Simulation summary

Within DFT (r2SCAN), a 2D slab of W2MoTe2SSe3 is found to have an energy of mixing from W2MoS3Se3 and W2MoTe3Se3 as such sheets of 3.514 meV/atom.
A 2D slab of W2MoTeS2Se3 was studied in Stillinger-Weber (force field), where its energy of mixing from W2MoS3Se3 and W2MoTe3Se3 as such sheets equals -13.41 meV/atom.